When the Cl atom adsorbed on a clean rutile SnO2(110) slab (0.78 adsorbates per nm²) is calculated with rev-vdW-DF2//r2SCAN+rVV10 (remark: not checked against measurements; depends on the slab's thickness), the E_ad (negative values indicate attraction to the surface) is -1.62 eV and the adsorption energy referenced to half a gas-phase Cl2 molecule is -0.20 eV.

We ran ωB97X-D3(BJ) on the gas-phase silylation MoCl5 + SiH4 → Mo(SiH3)Cl4 + HCl and found that its first reactant's reacting Mo–Cl bond length is 2.28 Å, its Mayer bond order in reactant 1 of the Mo–Cl bond involved in the reaction is 1.13, its q(Mo) (Hirshfeld, reactant 1) is 0.65 e, its length of the reacting H–Si bond in the second reactant is 1.48 Å and its Mayer bond order of the reacting H-Si bond in the second reactant is 0.96.

We ran HSE06 on Al_Ti in tetragonal SrTiO3 [I4/mcm] (charge +1, spin 1, about C1 symmetry, nucleus: Ti with 6 O at 1.84 to 2.14 Å, 2.14 Å from the atom with the most spin, mean of 2 alike) (remark: some of the distortion may be the host's own) and found that its net p-electron spin within the atom's projector augmented-wave sphere is -0.003 electrons and its N_d↑ − N_d↓ in the atom's PAW sphere is -0.018 electrons.

We ran one-shot HSE06 on r2SCAN+rVV10 orbitals and geometries on a Pca2_1 ZrO2 (011) slab in vacuum (8 cation layers) (polar axis along c, 2 O per surface replaced by 2 F each, per 38 Å² cell) (remark: not checked against measurements; includes the effect of the field from its faces' net charge; it may have no barrier to the lower form; rough, as the bare film leaves this phase; only metastable) and found that its ΔE per O → 2 F exchange vs. the bare slab (HF in, H2O out, negative if favorable) is -1.821 eV.

When an inhibitor layer of CF3COOH (bound by CF3COOH + OH* → C2O2F3* + H2O) on OH-terminated amorphous Al2O3 (7.2 OH nm⁻²) (in-plane cell area 1.11 nm²) is calculated with HSE06-D3(BJ)//r2SCAN+rVV10 (remark: r2SCAN+rVV10 missed its lab check on layers' densities and losses; one patch of a glass that a learned potential made; the slab has a lower form), the coverage at saturation, defined by site exhaustion or by further molecules gaining over 0.9 eV less than the first is 3.6 molecules per nm².

When a surface Ir atom (bonded to 9 Ir, and to O of the adsorbate; 1.2 Å below the adsorbate-free surface's top heavy atom) beside intact adsorbed Mo(CO)6 on 0.25 ML O(fcc)/Ir(111)-(2×2) (adsorbate coverage of 0.98 per nm²) is calculated with RPBE ΔSCF on r2SCAN+rVV10 geometries (remark: its lab check passed, but had no case like this; partly dissociated, with a bond stretched by over 18%; at best metastable, as a reacted form is lower; a bond of the surface opens), the Ir 4f7/2 XPS peak position on a Fermi-referenced binding-energy scale calibrated with one measured line is 60.39 eV and the ΔBE(Ir 4f7/2) vs. the substrate peak is -0.42 eV.

When one molecule of H2O on a suspended single-layer h-BN nanosheet with a V_6 pore (one hexagon removed) whose 6 edge atoms are each decorated with one H (at the transition state for permeation) is calculated with r2SCAN+rVV10, the center-of-mass distance from the midplane of the sheet is 0.19 Å, the lateral dist. from CoM to defect center is 0.32 Å, the acute angle between the line from the molecule's O to the mean of its H and the sheet's normal is 63 degrees, the Bader charge q of the molecule is 0.02 e, the smallest separation between oxygen in the molecule and hydrogen in the sheet is 1.82 Å and the longest O-H bond length in the molecule is 0.967 Å.

We ran HSE06 on B on Mg's site in MgO [Fm-3m] (charge +1, B relaxed off the site) and found that its on-site force constant of B along the softest direction is 17.0 eV/Å², its on-site force constant of B along the intermediate principal axis is 43.7 eV/Å² and its on-site force constant of B along the stiffest direction is 43.7 eV/Å².

When the aqueous equilibrium [Bi(H2O)8]³⁺ + HPO4²⁻ ⇌ [Bi(H2PO4)(OH)(H2O)4]⁺ + 3 H2O (ligand, in any protonation state: phosphate) is calculated with PBE0-D3(BJ)/SMD//B3LYP-D4 with no outer waters (remark: the same calculation in ωB97M-V/SMD missed its lab check; the method's mean absolute error on like measurements is 8.8 log units), the base-10 logarithm of the binding constant K at 25 °C is 23.1.

When the gas-phase reaction ZrCp2(OiPr)2 → ZrCp2H(OiPr) + Me2CO is calculated with transition-state theory on PBE0-D3(BJ) (remark: not checked against measurements), the lg(k∞/s⁻¹) at T = 200 °C is -9.1, the lg(k∞/s⁻¹) at T = 300 °C is -5.2 and the lg(k∞/s⁻¹) at T = 400 °C is -2.4.

When LiPdIn2 [Fm-3m] (r2SCAN structure) is calculated with PBEsol, the specific Sharvin conductance, (001) plane is 0.601 ×10¹⁵ S/m², the specific Sharvin conductance, (110) plane is 0.617 ×10¹⁵ S/m² and the specific Sharvin conductance, (111) plane is 0.640 ×10¹⁵ S/m².

We ran PW6B95-D3(BJ)//ωB97X-D3(BJ) on Rh(CH2CHCH2)(CO)2 + H2 → RhH2(CH2CHCH2)(CO)2 (gas phase, oxidative addition) (remark: the same calculation in ωB97M-V missed its lab check on transition metals' reaction enthalpies; a species has a lower, rearranged form) and found that its enthalpy change from reactants to products at 298 K is 45.1 kJ/mol.

When the surface obtained from bare a-HfO2 by exchanging 0.8 O per nm² for 2 F apiece (1.20 nm² slab cell) is calculated with r2SCAN+rVV10 (remark: one patch of a glass that a learned potential made), the vacuum-referenced VBM of the slab's upper half is -7.35 eV and the conduction band edge of the slab's upper half on the absolute (vacuum) scale is -2.97 eV.

When SiH3(NEt2) adsorbed on α-cristobalite SiO2(101) with 4.9 single silanols per nm² (intact molecule, surface coverage 0.61 nm^-2) is calculated with ωB97M-V//r2SCAN+rVV10 (remark: the same calculation in r2SCAN+rVV10 missed its lab check), the E_ad (negative values indicate attraction to the surface) is -0.82 eV.

When Sn on C's site in 3C-SiC [F-43m] (with the pure elements as reservoirs) is calculated with HSE06 (remark: not checked against measurements), the defect formation energy E^f for a mid-gap Fermi level is 8.15 eV, the equilibrium charge state for a mid-gap Fermi level is 0.00 e, the formation energy in the +3 charge state with the Fermi level at the valence band maximum is 6.57 eV, the formation energy in the +2 charge state with the Fermi level at the valence band maximum is 6.74 eV, the formation energy in the +1 charge state with the Fermi level at the valence band maximum is 7.22 eV and the formation energy in the 0 charge state with the Fermi level at the valence band maximum is 8.15 eV.

When the etch step Cl2(g) → Cl (held as an anion, near the surface but with no covalent bond to it) + Cl (on the site's own Si and its neighbour Si), with the surface's Si-Si parted (the first reaction of Cl2 near the Si-Si back bond of (*Si)2(*SiCl)SiCl) on Si(100)-(2×1), with one Cl on each dimer atom (1.18 nm² cell) is calculated with rev-vdW-DF2//r2SCAN+rVV10 (remark: r2SCAN+rVV10 missed its lab check on barriers; another bond may react more easily), the activation energy E_a, referenced to the adsorbed state is 0.56 eV, the transition-state energy vs. reactants at infinite separation is 0.40 eV, the backward reaction barrier is 0.61 eV and the overall activation barrier (maximum energy increase from any state to a subsequent one) is 0.56 eV.

We ran transition-state theory on optB88-vdW//r2SCAN+rVV10 (no better than guessing on published processes) on the initial uptake of HfCl4 after the inhibitor (dimethylamino)trimethylsilane (100 Pa; a layer with a one-molecule gap in each cell wherever it stays) on bare Cu(100) vs. a-SiO2 (4.1 OH/nm²) (precursor pressure of 10 Pa) (remark: r2SCAN+rVV10 missed its lab check on sticking probabilities; first steps on ideal surfaces, not a film's selectivity; one patch of a glass that a learned potential made; the limits are for a further step that takes 1 s or no time; the slab has a lower form; this approach missed its lab check on selectivity; uptake on Cu(100) is rough; uptake on SiO2 may be too high) and found that its lower limit of log10 of the uptake-rate ratio Cu(100)/SiO2 at 150 °C is -5.5, its lower limit of log10 of the uptake-rate ratio Cu(100)/SiO2 at 250 °C is -6.8, its upper limit of the log10 uptake-rate ratio Cu(100)/SiO2 at 150 °C is 0.4 and its upper limit of the log10 uptake-rate ratio Cu(100)/SiO2 at 250 °C is 1.0.

When the reaction of HF with Si(OSiH3)(OH)2–OSiH3 (model compound for SiO2) that cleaves the Si–O linkage in aqueous solution (6 additional explicit water molecules, 1 M etchant, associative mechanism) is calculated with ωB97M-V/C-PCM//B3LYP-D4 (remark: this method missed its lab check), the free energy of the pre-reaction complex with respect to the isolated reactants at 25 °C is 31.0 kJ/mol, the activation free energy from the separated reactants to the first transition state (Si–F bond formation) at 25 °C is 68.1 kJ/mol, the free energy of intermediate 1 (adduct) at 25 °C with respect to the separated reactants is 50.7 kJ/mol, the ΔG(separated reactants → TS2) at 25 °C with 2 H transfers in TS2 is 50.5 kJ/mol, the ΔG(IM2) relative to isolated reactants (adduct, T = 25 °C) is 42.2 kJ/mol and the ΔG(separated reactants → product complex) at 25 °C is 21.0 kJ/mol.

When the (v_C–Ge_C) defect complex in C [Fd-3m] (N↑ − N↓ equivalent to 2 μB at q = 0 and 1 μB at q = -1) is calculated with DD-r2SCAN (remark: such values missed their lab check), the lattice relaxation energy in charge state 0, starting from the relaxed structure of charge state -1 is 0.06 eV, the Huang-Rhys parameter for charge state 0, from the relaxed geometry of charge state -1 is 0.61, the ħΩ (charge 0, 0/-1 configuration coordinate) is 103 meV, the lattice relaxation energy in charge state -1, starting from the relaxed structure of charge state 0 is 0.06 eV, the Huang-Rhys parameter for charge state -1, from the relaxed geometry of charge state 0 is 0.61 and the ħΩ (charge -1, 0/-1 configuration coordinate) is 104 meV.

We ran RPBE ΔSCF on r2SCAN+rVV10 geometries on a C atom (bonded to 3 H and C; one of 2 alike) of intact adsorbed acetylacetone (enol) on clean Cu(111) (adsorbate coverage of 1.14 per nm²) (remark: its lab check passed, but had no case like this) and found that its C 1s XPS peak position on a Fermi-referenced binding-energy scale calibrated with one measured line is 284.97 eV.

We ran LAK on an O vacancy in a stack of amorphous SiO2 sandwiched between Mo(110) electrodes, with an excess of 1.8 O per nm² (1.7 Å from the outermost electrode layer at interface 1, site with 2 Mo + 1 Si nearest neighbours, areal density 8.9×10¹³ cm⁻²) (remark: one site in one model; only metastable here; includes a wider rearrangement of the stack; only its sign was checked against measurements) and found that its change in the barrier to electrons at the gate electrode (positive when the effective work function goes up) is 0.15 eV.

We ran ωB97M-V//ωB97X-D3(BJ) on gaseous ZrCl2(NEtMe)⁺ (rearranged, cation of: dichloro(ethylmethylamido)zirconium) and found that its lowest-energy spin multiplicity is 1.

When two-step (AB) thermal ALD of Mo on single-crystal Mo(110), A = MoOF4, B = N2H4 (doses: 10 Pa for 2 s then 100 Pa for 10 s, with 5 s purges) is calculated with a mean-field microkinetic model on rev-vdW-DF2 (worse than guessing on published processes) (remark: this model missed its lab check; saturation is unsure, as dense layers rebuild the surface; no growth of Mo, with solid MoN favoured; that may be false, as this functional puts deposition too far uphill; not yet steady), the net number of Mo atoms deposited per unit area per cycle at 100 °C is 0.00 atoms/nm².

When gaseous InMe(OSiMe3)⁻ (singlet, anion of: methyl(trimethylsiloxo)indium) is calculated with ωB97X-D3(BJ), the Hirshfeld charge on In is -0.01 e, the Hirshfeld charge on the CH₃ ligand is -0.39 e and the Hirshfeld charge on the trimethylsiloxo ligand is -0.60 e.